Computed values

| formula | symmetry | system | method | remark | result |
|---|---|---|---|---|---|
| gaseous V(NMe2)3 | - | name: tris(dimethylamido)vanadium | binary-encounter-Bethe (BEB) theory on G0W0 levels//ωB97X-D3(BJ) | not checked against measurements | total EI cross section (8 eV) 0.145 Å²; total EI cross section (10 eV) 1.33 Å²; total EI cross section (12 eV) 2.76 Å²; total EI cross section (15 eV) 5.75 Å²; total EI cross section (20 eV) 12.6 Å²; total EI cross section (30 eV) 22.2 Å² |
| GaN | - | nitrogen-site oxygen adjacent to hydrogen in an interstitial position, net spin 1 μB at charge +1 and 0 μB at charge 0, in a metastable form at charge 0 | DD-r2SCAN | one charge is never the lowest (negative U); the pair isn't bound at some charges | donor level (+/0) above E_v 3.28 eV; donor level (+/0) below E_c 0.41 eV |
| amorphous Ga-Zn oxide (Ga:Zn = 5:1) | - | hydroxyl's O at interstitial H (charge -1; with two electrons trapped on metals) | DFT (r2SCAN) | such values missed their lab check; a learned potential made the glass; some sites may ionize in a larger cell; some sites aren't minima in HSE06; most sites include a lasting rearrangement of the glass | site-averaged magnitude of C_Q for ¹⁷O coordinated to 1 Ga and 1 Zn (7 sites) 7.07 MHz |
| ordered Mg0.75Cd0.25Te | P-43m | platinum in an interstitial position, an ordered alloy | r2SCAN+rVV10 | this charge state isn't settled | Bader charge of the Pt atom in charge state +2 -0.81 e |
| bare non-crystalline HfO2 | - | O atom (in C2H5O; bonded to C, and to Hf of the surface; accepting an H bond from O) of reacted EtOH (split into C2H5O (on Hf) and H (on O)), coverage 0.84 per nm² | r2SCAN+rVV10 | one small patch, and a learned potential made the glass; other products may be lower | O-C bond distance 1.42 Å; adsorbate–surface O–Hf bond length 2.00 Å; H···acceptor distance of the hydrogen bond accepted from O 1.60 Å; height above the topmost non-hydrogen atom of the adsorbate-free surface 0.1 Å |
| monoclinic ZrO2 | P21/c | Ge on Zr's site next to Mg on Zr's site, in its lowest form at each charge | DFT (r2SCAN) | not checked against measurements | min eig(P_ij), elastic dipole tensor, q = -2, E_F − E_VBM = 0 (positive for expansion) -15.4 eV; second-largest principal value of the elastic dipole tensor P_ij at q = -2 with the Fermi level at the valence band edge (positive sign for expansion) -1.2 eV; maximum principal elastic dipole, charge -2, E_F − E_VBM = 0 (positive for expansion) 4.2 eV |
| YAG (Al5O12Y3) | - | yttrium-site cadmium, with the pure elements as reservoirs | hybrid DFT (HSE06) | a hybrid suits this metal reservoir poorly; not checked against measurements | energy of defect formation with the Fermi level at the gap centre 7.08 eV; favoured charge state with the Fermi energy at the middle of the band gap -1 e; formation energy (charge 0, Fermi level at VBM) 9.33 eV; formation energy (charge -1, Fermi level at VBM) 10.22 eV |
| *NH3 → *NH2 + *H on N(CH3)2*-precovered Mo(321), 3.6 N(CH3)2* nm⁻² | - | 1.11 nm² cell | rev-vdW-DF2 | not checked against measurements | reaction energy relative to isolated adsorbed species, without coadsorbate interactions -1.35 eV |